Simulation summary

- As₂BaHf (space group P6₃/mmc): DFT-PBEsol lowest optical phonon at the zone centre (negative if imaginary) 49.89 cm⁻¹
- Tl3OAt (space group P63/mmc): DFT-PBEsol lowest optical phonon at the zone centre (negative if imaginary) 22.36 cm⁻¹
- MgNbOsGa (space group F-43m): DFT-PBEsol lowest optical phonon at the zone centre (negative if imaginary) 161.0 cm⁻¹
- CoCu₃Ni (space group I4mm): DFT-PBEsol lowest optical phonon at the zone centre (negative if imaginary) 114.2 cm⁻¹
- BaPbHgO2Br2 (space group Cm): MACE-MPA-0+D3(BJ) (machine-learned potential) lowest optical phonon at the zone centre (negative if imaginary) 47.30 cm⁻¹
- MoSe₈TiZr₂ (space group C2/m): rVV10 lowest optical phonon at the zone centre (negative if imaginary) 66.15 cm⁻¹
- CaGeSr (space group P4/nmm): MACE-MPA-0 (machine-learned potential) lowest optical phonon at the zone centre (negative if imaginary) 65.51 cm⁻¹
- Au₂InMg₃ (space group P4/mmm): DFT (LDA) lowest optical phonon at the zone centre (negative if imaginary) 56.83 cm⁻¹